First-principles data

[r2SCAN] Ba3Au4 in Cmcm: plasma frequency = 2.85 eV, rms Fermi velocity = 3.93 ×10⁵ m/s, resistivity times mean free path = 25.9 ×10⁻¹⁶ Ω m², lowest plasma frequency = 2.76 eV, highest plasma frequency = 3.01 eV, resistivity times mean free path along best axis = 22.4 ×10⁻¹⁶ Ω m²
[r2SCAN] Ga5Ru6Cr in No. 71: states at the Fermi level = 0.74 per eV per atom